First-principles data

At the HSE06 level, Cr_Lu in M'-type LuTaO4 (1 in every 4 substituted) shows a theoretical largest gap near E_F of 4.581 eV, a theoretical highest occupied to lowest unoccupied eigenvalue gap of 4.581 eV, a net spin magnetic moment per cell of 3 μ_B and a max. atomic spin moment m_s of 2.874 μ_B. At the r²SCAN level, Be_Ge in Hf2Ge [I4/mcm, no. 140] (1 in every 8 substituted) shows a lattice constant a of 6.598 angstrom, a unit-cell edge length c of 5.245 angstrom, a mean distance between the dopant and its 10 nearest neighbours of 2.732 angstrom and an atomic volume change ΔΩ/Ω_0 of -0.837 %. At the HSE06 level, K2Mo2O7 [P-1, no. 2] shows a lattice constant a of 7.036 angstrom, a lattice parameter b of 7.305 angstrom and a unit-cell edge length c of 7.652 angstrom. At the HSE06 level, a neutral Ga-on-Sc antisite (next to 3 N) in Sc4Ga2CN [P-3m1] (32-atom cell, from the pure elements) (remark: doubtful: it includes the strain energy of another functional's geometry) shows a formation energy E_f of 2.60 eV. At the r²SCAN level, the (110) surface plane of YPtGa4 [Cmcm, no. 63] (thickness t = 8.1 Å) shows an E_surf of 1.23 J/m^2. According to SevenNet-0 (machine-learned potential), Na2SeS [P63mc] has a bulk modulus B_0 of 21 GPa. At the HSE06 level, Ba2Zr3O8 [C2/m, no. 12] shows a theoretical largest gap near E_F of 5.472 eV and a theoretical highest occupied to lowest unoccupied eigenvalue gap of 5.472 eV. At the PBEsol level, ZrAg2In [Fm-3m, no. 225] shows an electronic density of states near the Fermi level (within about 0.4 eV) of 0.390 states/eV per atom. At the HSE06 level, the (11-20) surface plane of Zr2GaN [R3m, no. 160] (thickness t = 4.8 Å) shows an electronic density of states near the Fermi level (within about 0.2 eV) of 0.458 states/eV per atom. At the HSE06 level, the (100) surface plane of MgLaPd2Al [P4/nmm, no. 129] (thickness t = 10.7 Å) shows a theoretical VBM–CBM gap of 0.00 eV. According to MACE-MPA-0 (machine-learned potential), MnAu4Ag [P4/mmm, no. 123] (remark: not the ground state) has a volume per atom of 17.8 Å³ per atom. At the r²SCAN level, the (100) surface plane of CaAg2GaS4 [I-42m, no. 121] (thickness t = 16.9 Å) shows a WF of 6.42 eV. According to LDA, the (11-20) surface plane of Al2B2P3Sb [R3m, no. 160] (thickness t = 3.7 Å) has an E_vac − E_VBM of 4.98 eV. At the HISS level, the (100) surface plane of BaMgO2 [P4/nmm, no. 129] (thickness t = 7.8 Å) shows a theoretical VBM–CBM gap of 4.34 eV. At the PBEsol level, a neutral Al vacancy in GaAlS3 [Pnma] (40-atom cell) (remark: doubtful: the moment doesn't fit the electron count, so bands are partly filled on this k-mesh) shows a net spin magnetic moment per cell of 0.894 μ_B and a max. atomic spin moment m_s of 0.143 μ_B. At the PBEsol level, the (010) surface plane of MgLa2Pt2Al3 [Cm, no. 8] (thickness t = 4.3 Å) shows an E_surf of 1.33 J/m^2.